DFT results

LDA run on Ni4ZrGe2 (#136) finished: rigidity modulus = 80 GPa, modulus of elasticity = 213 GPa